[r2SCAN with HSE06 band edges] Dy2OS2 (space group Pnma), Mg on Dy's site, site 4c at 0.16 0.25 0.76, in the growth that favours it most (remark: further charges may be stable): defect formation energy with E_F halfway between the VBM and CBM = 0.29 eV